DFT results

CaCu3O4 in Cmmm
functional: HSE
remark: doubtful
calculated widest gap near the Fermi level: 2.615 eV
calculated gap between filled and empty levels: 2.615 eV
largest spin moment on one atom: 0.650 μB

LaCoPO, (100) film, about 10 Å thick, with Nd for the outermost La
functional: GGA-PBEsol
net moment: 0.30 μB/atom

Cr3Si-type NiV₃, Bi_V center, 1 in 24
functional: LDA
remark: doubtful: it includes the strain energy of another functional's geometry
substitution energy: 1.93 eV

perovskite TiGdO₃
functional: PBEsol+DMFT
largest lasting moment of a d shell in the paramagnet: 0.665 μB
largest instantaneous moment of a d shell: 1.349 μB
mass enhancement of the quasiparticles: 2.727

AuNiSb in F-43m, (110) surface, 4.2 Å film
functional: r²SCAN
mean distance to the nearest neighbour: 2.524 Å
distance between the film's outermost nuclei: 2.056 Å
shortest distance between two atoms: 2.523 Å

MnGeCl₄ in C2/m, neutral Hᵢ center, 36-atom cell
functional: rev-vdW-DF2
net spin moment of the cell: 29 μB
largest spin moment on one atom: 4.338 μB

diaspore-type HGaO₂ (010), 5.9 Å film
functional: r²SCAN
ionization energy: 7.63 eV

Co₂Ge₃ (010) in C2/c, 9.9 Å film
functional: GGA-PBEsol
density of states within about 0.2 eV of the Fermi level: 0.451 states/eV per atom

Zr₃GeN in Cmcm, Sc_Zr center (14-fold site), 1 in 18
functional: HSE
substitution energy: 0.21 eV

AgHg2AlS4 in I-42m, (100) surface, 14.4 Å film
functional: GGA-PBEsol
ionization energy: 6.27 eV

SnPt₄ (110) in I4/m, 8.9 Å film
functional: MS0
density of states within about 0.2 eV of the Fermi level: 0.815 states/eV per atom

MoOCl₄ in I4, F_O center, 1 in 4
functional: DD-r2SCANH
remark: doubtful: the cell's symmetry or starting geometry may have kept it from a lower structure
calculated gap between filled and empty levels: 0.000 eV

Pd9Cu2Bi in P4/mmm, Ni substituting for Pd (site 2 of 4), 1 in 18
functional: r²SCAN
substitution energy: 0.24 eV

Au3Cu in R-3m, (11-20) surface, 4.3 Å film
functional: r²SCAN
work function: 5.06 eV

Ga₄Au₄Ca₂LaSr in C2/m
functional: SevenNet-0 (machine-learned potential)
energy of formation: -0.73 eV/atom

ferroelectric TaLiO₃ in R3c, Pt_Li center, 1 in 8
functional: HSEsol
calculated widest gap near the Fermi level: 2.486 eV
calculated gap between filled and empty levels: 2.486 eV
net spin moment of the cell: 1 μB
largest spin moment on one atom: 0.658 μB
measured: undoped TaLiO3 (R3c): band gap 4.7 eV

AgPdO₃ in Cmmm, N_O center (3-fold site), 1 in 18
functional: r2SCAN+rVV10
remark: doubtful: it includes the strain energy of another functional's geometry
substitution energy: 2.67 eV

Zr6CoSe2 in P31m, neutral Se interstitial, 27-atom cell
functional: GGA-PBEsol
density of states within about 0.4 eV of the Fermi level: 0.729 states/eV per atom

CuPtLa₂Ge₄ in C2
functional: r2SCAN+SOC
density of states within about 0.4 eV of the Fermi level: 0.329 states/eV per atom

Lu2NBi in P4/nmm
functional: MACE-MPA-0 (machine-learned potential)
volume: 22.1 Å³/atom

In₂Au₆Pd in C2/m
functional: GGA-PBEsol
lowest optical phonon at the zone centre (negative if imaginary): 44.81 cm⁻¹

AuPt₃Hf₄ in Pm
functional: r²SCAN
density of states within about 0.4 eV of the Fermi level: 0.588 states/eV per atom

PtTe in P6₃/mmc
functional: HSE
calculated band gap: 0.00 eV
measured: PtTe (orthorhombic): band gap 0 eV (a metal, no gap)

Zn₄NiSc in Pmma, La_Sc center, 1 in 4
functional: N12
remark: doubtful: it includes the strain energy of another functional's geometry
substitution energy: 0.06 eV

BaMnPtO6 in P312, (11-20) surface, 5.1 Å film
functional: GGA-PBEsol
electron affinity: 5.81 eV

La2Cu3Al in P63/mmc
functional: GGA-PBEsol
lowest optical phonon at the zone centre (negative if imaginary): 57.88 cm⁻¹

VMgO₂ in C2/m
functional: MS-PBEl
calculated widest gap near the Fermi level: 1.299 eV
calculated gap between filled and empty levels: 1.299 eV

MgHg2Se3 in Imm2, (010) surface, 12.9 Å film
functional: LDA
electron affinity: 5.07 eV

In2Ga2Se3Te in Pm
functional: HISS
mean electron mass: 0.15 m_e

Ba₄B₂N₄O in Cmce, Ge_B center, 1 in 8
functional: HSE
lattice constant a: 16.21 Å
lattice constant b: 7.301 Å
lattice constant c: 7.313 Å
mean distance from the doped site to its 2 nearest neighbours: 1.753 Å
change in volume per atom: 2.916 %

ordered Mg₀.₂₅Zn₀.₇₅O (010) in P2₁/m, 4.5 Å film
functional: r²SCAN
ionization energy: 4.64 eV

ordered HfSe₁.₂Te₀.₈ in Cm, isolated sheet, 2 layers
functional: HSE12s
calculated band gap: 0.36 eV